Simulation summary

compound & symmetry & system & functional & result \\
\hline
Ni2O7Y2 & Fd-3m & - & r²SCAN+U & relative weight of four-phonon processes in the scattering of heat-conducting phonons at 300 K (r2SCAN+U Boltzmann transport) 11.4 %; relative increase in r²SCAN+U κ_ph at T = 300 K with isotope scattering switched off 0.7 % \\
MoNaO2 & P63/mmc & temperature: 300 & r²SCAN+U & relative weight of four-phonon processes in the scattering of heat-conducting phonons at 300 K (r2SCAN+U Boltzmann transport) 10.1 %; Λ_50 (r2SCAN+U phonon BTE, 300 K) 32.2 nm \\
Cu4NiRh2SnO8 & P2/m & temperature: 300 & r²SCAN+U & relative weight of four-phonon processes in the scattering of heat-conducting phonons at 300 K (r2SCAN+U Boltzmann transport) 16.1 %; Λ_50 (r2SCAN+U phonon BTE, 300 K) 144.1 nm \\
Ag4Mn3O8 & P41212 & temperature: 300 & r²SCAN+U & relative weight of four-phonon processes in the scattering of heat-conducting phonons at 300 K (r2SCAN+U Boltzmann transport) 11.9 %; Λ_50 (r2SCAN+U phonon BTE, 300 K) 1.1 nm \\
Cu3O6W & Pa-3 & temperature: 300 & r²SCAN+U & relative weight of four-phonon processes in the scattering of heat-conducting phonons at 300 K (r2SCAN+U Boltzmann transport) 14.6 %; Λ_50 (r2SCAN+U phonon BTE, 300 K) 42.0 nm \\
Cs5Tl3Ni8Cr12O48 & R3 & temperature: 300 & r²SCAN+U & relative weight of four-phonon processes in the scattering of heat-conducting phonons at 300 K (r2SCAN+U Boltzmann transport) 27.7 %; Λ_50 (r2SCAN+U phonon BTE, 300 K) 2.6 nm \\
Nd7Mn9O28 & Pm & temperature: 300 & r²SCAN+U & relative weight of four-phonon processes in the scattering of heat-conducting phonons at 300 K (r2SCAN+U Boltzmann transport) 6.4 %; Λ_50 (r2SCAN+U phonon BTE, 300 K) 37.7 nm \\
AgCu4Na3O8 & P2/m & - & r²SCAN+U & relative weight of four-phonon processes in the scattering of heat-conducting phonons at 300 K (r2SCAN+U Boltzmann transport) 10.0 % \\
majindeite (Mg2Mo3O8) & - & - & r²SCAN+U & relative weight of four-phonon processes in the scattering of heat-conducting phonons at 300 K (r2SCAN+U Boltzmann transport) 1.6 % \\
Ba4Mn3O10 & Cmce & temperature: 300 & r²SCAN+U & relative weight of four-phonon processes in the scattering of heat-conducting phonons at 300 K (r2SCAN+U Boltzmann transport) 8.0 %; Λ_50 (r2SCAN+U phonon BTE, 300 K) 29.2 nm \\
CdNiO4Pt & P4122 & temperature: 300, grain: 50 & r²SCAN+U & relative weight of four-phonon processes in the scattering of heat-conducting phonons at 300 K (r2SCAN+U Boltzmann transport) 3.7 %; Λ_50 (r2SCAN+U phonon BTE, 300 K) 139.2 nm; proportion of r2SCAN+U κ_lat remaining with grain-boundary scattering in 50 nm grains at 300 K 33 % \\
CuPt2TiO7 & P-1 & temperature: 300 & r²SCAN+U & relative weight of four-phonon processes in the scattering of heat-conducting phonons at 300 K (r2SCAN+U Boltzmann transport) 4.0 %; Λ_50 (r2SCAN+U phonon BTE, 300 K) 71.0 nm \\